Calculated properties

B2GP-PLYP-D3(BJ)//ωB97X-D3(BJ) run on non-resonant production of the fragment ion pair Mo⁻ + C6H6⁺ by electron impact on gaseous Mo(C6H6) (remark: not checked against measurements) finished: 0 K thermochemical threshold energy = 10.13 eV
r²SCAN+rVV10 with HSE06 band edges run on cadmoselite (cadmium selenide), Na dopant on a Cd site, with the pure elements as reservoirs (remark: not checked against measurements) finished: midgap formation energy = 0.20 eV, most stable charge state with the Fermi level at midgap = -1 e
r²SCAN+rVV10 run on amorphous SiO2, reaction Si-O + H2 → Si-H + H-O of one molecule with one Si-O bond, mean over 3 typical bonds (remark: barely checked against measurements; a learned potential made the glass; probably about 0.2 eV too low, to judge by coupled cluster on molecules) finished: energy of the activated complex relative to the free gas and the bare glass = 2.64 eV, reaction barrier measured from the molecule's most stable state beside the bond = 2.74 eV
optB88-vdW//r²SCAN+rVV10 run on β-Si3N4(0001) with Si-H and NH surface densities of 6.0 and 6.0 nm⁻², reaction Si-H* + HfCl4 → Si-HfCl3* + HCl, 1.50 nm² cell (remark: r2SCAN+rVV10 missed its lab check on barriers) finished: activation barrier from the adsorbed state = 2.27 eV, transition-state energy referenced to the reactants at infinite separation = 1.54 eV
r²SCAN+rVV10//rev-vdW-DF2 run on decomposition of adsorbed CH2CCH to adsorbed CH2C and adsorbed CH on the Ru(0001) surface (remark: the same calculation in rev-vdW-DF2 missed its lab check) finished: E_a from the adsorbed reactant = 0.80 eV
r²SCAN run on non-crystalline In–Ga–Zn oxide with [In]:[Ga]:[Zn] = 1:1:2, O atom (bonded to 1 In, 1 Ga and 1 Zn; 3.79 Å from the defect) at interstitial H (charge +1; as a hydroxyl; nearest metals In at 2.5 Å, In at 2.6 Å, Zn at 2.7 Å, In at 2.8 Å and Zn at 2.8 Å) (remark: not checked against measurements; a learned potential made the glass; without the cell's charged background, about 0.2 eV higher per unit of positive charge; with the core hole its sign may differ) finished: O 1s XPS binding energy shift (initial-state approximation) referenced to the mean of all O sites in the defect-free film = -0.08 eV, change in the atom's initial-state O 1s binding energy on introducing the defect = 0.12 eV
ωB97M-V//ωB97X-D3(BJ) run on splitting of CoBr(CO)2⁺ in vacuum into neutral CoBr(CO) and the CO cation (remark: not checked against measurements) finished: reaction energy for dissociation at 0 K = 6.63 eV
ωB97M-V without VV10//ωB97X-D3(BJ) run on gaseous MoH(CO)2, name: dicarbonylhydridomolybdenum (remark: not checked against measurements) finished: isotropic static electronic polarizability = 11.1 Å³
r²SCAN + spin-orbit coupling + Boltzmann transport with a constant relaxation time run on Sr10Al4Si6O in Immm, r2SCAN structure, axes a < b < c (remark: the same calculation in r2SCAN missed its lab check on Hall coefficients for a constant mean free path; the mean Hall coefficient's sign depends on the scattering that is assumed; so anisotropic that a polycrystal's value can lie far from the mean; numerically unsure, as it hardly conducts in one direction) finished: ordinary low-field Hall coefficient R_H for B ∥ a at 295 K (negative for electrons) = -149 ×10⁻¹⁰ m³/C, ordinary low-field Hall coefficient R_H for B ∥ b at 295 K (negative for electrons) = -44.5 ×10⁻¹⁰ m³/C, ordinary weak-field Hall coefficient at 295 K with the field along the c axis (negative for electron-like carriers) = -2.37 ×10⁻¹⁰ m³/C, directionally averaged low-field Hall coefficient R_0 at T = 295 K = -65.3 ×10⁻¹⁰ m³/C
GGA-PBEsol run on palladium silicide in #189, Si lattice sites left vacant at random, 3.2 per 100 lattice sites, or 10% of the Si sites (remark: many defects may have changed form on relaxing) finished: density = 9.65 g/cm3, ΔV/V_0 vs. the defect-free crystal with equal site count (uncertainty ≥ 0.5 percentage points) = -1.5 %
r²SCAN run on WSi2 (C11b), (114)[1-10] symmetric tilt GB, S on Si site, most stable site, one solute atom per 0.82 nm² finished: nearest W neighbor distance of the S solute = 2.30 angstrom, nearest Si neighbor distance of the S solute = 2.41 angstrom, Bader charge of solute S = -0.99 e, Voronoi polyhedral volume of the S solute atom = 15.1 Å³
ωB97X-D3(BJ) run on gaseous Se(OMe)2⁻, doublet, anion of: dimethoxoselenium finished: selenium–oxygen distance (centre to ligand) = 1.989 angstrom, θ(O–Se–O) = 163 °
LAK on r²SCAN geometries run on amorphous In-Ga-Zn oxide (In:Ga:Zn = 2:2:1), O atom (bonded to 3 In and 1 Zn at 1.96 to 2.36 Å), defect-free, quenched sample 7 (remark: such values missed their lab check; a learned potential made the glass) finished: electric quadrupole coupling constant C_Q of the O-17 nucleus = -2.98 MHz
rev-vdW-DF2 run on the reaction 2/3 Ru3(CO)12(g) + 3 SiH4(g) → Ru2Si3(s) + 8 CO(g) + 6 H2(g) (remark: this method missed its lab check, putting depositions too far uphill) finished: electronic energy of reaction = 2.79 eV, Gibbs free energy change at 200 °C for gaseous reactants and products each at 1 bar = -4.33 eV, Gibbs free energy change at 300 °C for gaseous reactants and products each at 1 bar = -5.68 eV, Gibbs free energy change at 400 °C for gaseous reactants and products each at 1 bar = -7.02 eV
scalar-relativistic r²SCAN run on an isolated pair of neutral Mg and Rb atoms, lowest electronic state found, classical scattering by the repulsive part of the potential, Rb striking Mg at rest, by laboratory energy (remark: not checked against measurements) finished: −(1/N)(dE/dx)_n at E = 452 eV = 582 eV Å², −(1/N)(dE/dx)_n at E = 1355 eV = 934 eV Å², −(1/N)(dE/dx)_n at E = 4516 eV = 1510 eV Å², −(1/N)(dE/dx)_n at E = 13549 eV = 2060 eV Å²
r²SCAN+rVV10 run on a free-standing (100) film of 6 cation layers cut from polar orthorhombic (Pca21) HfO2, polar axis c, at +1.5% biaxial strain, bare (remark: not checked against measurements; it may have no barrier to the lower form; only metastable) finished: surface excess stress parallel to the cell edge of length 5.09 Å (positive values indicate tension) = 1.39 N/m, surface stress ⊥ 5.09 Å cell edge (+ tensile, − compressive) = 1.19 N/m, magnitude of the surface shear stress along the 5.09 Å cell edge = 6.03 N/m
transition-state theory with Eckart tunneling on ωB97M-V//ωB97X-D3(BJ) run on gas-phase ligand exchange MoO2(acac)2 + AlH3 → MoH(O)2(acac) + AlH2(acac), acac: acetylacetonate (remark: not checked against measurements; in ωB97M-V at 300 °C it's limited by collisions, so only an upper bound; overstated, as the saddle lies below the reactants; a second search found a slower path, over a saddle) finished: log10 per-collision reaction probability (HPL, 100 °C) = 0.0, log10 per-collision reaction probability (HPL, 200 °C) = 0.0, log10 per-collision reaction probability (HPL, 300 °C) = -0.1, log10 per-collision reaction probability (HPL, 400 °C) = -0.6
ωB97M-V//ωB97X-D3(BJ) run on gaseous Nb(NtBu)H, name: (tert-butylimido)hydridoniobium (remark: not checked against measurements; a ground state's spin is unsure) finished: adiabatic EA = 0.81 eV, vertical electron detachment energy of the anion = 1.13 eV
HSE run on β-gallium(III) oxide, Mg dopant on a Ga site, charge +1, spin 1, on the Ga site with 6 O at a mean 2.00 Å, about C1 symmetry, nucleus: Mg with 6 O at 1.99 to 2.15 Å, part of the defect, 2.15 Å from the atom with the most spin (remark: the isotropic part lacks core polarization) finished: smallest-magnitude principal value of the ²⁵Mg hyperfine tensor = 1.43 MHz, ²⁵Mg principal hyperfine coupling constant of intermediate magnitude = 1.55 MHz, largest-magnitude principal value of the ²⁵Mg hyperfine tensor = 1.84 MHz
ωB97M-V//ωB97X-D3(BJ) run on gas-phase dissociation RhCp(NH3)⁻ (rearranged) → Rh(NH3) + Cp⁻ (remark: not checked against measurements; the ion is at best metastable; a dipole-bound anion wouldn't show in this basis) finished: reaction energy for dissociation at 0 K = 1.44 eV
transition-state theory on optB88-vdW//r²SCAN+rVV10 (no better than guessing on published processes) run on bare TiN(100) versus amorphous SiO2 with 4.1 OH per nm², initial uptake of bis(cyclopentadienyl)ruthenium after the inhibitor aniline (100 Pa; a full layer wherever it stays), precursor at 10 Pa (remark: r2SCAN+rVV10 missed its lab check on sticking probabilities; first steps on ideal surfaces, not a film's selectivity; one patch of a glass that a learned potential made; the slab has a lower form; this approach missed its lab check on selectivity; uptake on TiN(100) may be too low) finished: log₁₀(r(TiN(100))/r(SiO2)), T = 150 °C = -26.0, log₁₀(r(TiN(100))/r(SiO2)), T = 250 °C = -21.9, log₁₀(r(TiN(100))/r(SiO2)), T = 350 °C = -19.0
r²SCAN+rVV10//rev-vdW-DF2 run on atomic C adsorbed on Si/Ti-terminated Ti5Si3(0001) (remark: the same calculation in rev-vdW-DF2 missed its lab check; run without spin, with rev-vdW-DF2's change with spin added; the program warned about an electronic state) finished: ΔE_form (ref. CH4(g) and H2(g)) = 1.00 eV
HSE06-D3(BJ)//r²SCAN+rVV10 with a CCSD(T) cluster correction run on otherwise H-covered diamond(111), reaction H(g) + CH3* → CH2* + H2(g) (abstraction by a radical) at a surface C atom, a neighbouring C bears H, 0.88 nm² cell (remark: not checked against measurements) finished: reactant adsorption energy (negative if bound) = -0.02 eV, reaction energy after desorption of the gaseous product, relative to the separated reactants = -0.18 eV, ΔE_rxn from the separated reactants to the adsorbed products, prior to desorption = -0.24 eV, desorption energy E_des (gaseous product) = 0.05 eV
CCSD(T)//ωB97X-D3(BJ) run on gaseous RhHCl2, name: dichlorohydridorhodium (remark: not checked against measurements; a ground state's spin is unsure) finished: IP_vert = 9.94 eV, ionization energy (adiabatic, cation rearranged) = 8.95 eV, vertical electron affinity EA_v = 3.41 eV, adiabatic EA = 3.54 eV